Calculated properties

Q: What does RPA@r2SCAN give for Pd₂ZrSb (#194)?
A: The formation energy is -0.77 eV/atom.

Task: estimate the optB86b-vdW result for PbTaBa₂O₆ (#123) (remark: doubtful: it includes the strain energy of another functional's geometry).
Answer: formation energy -2.64 eV/atom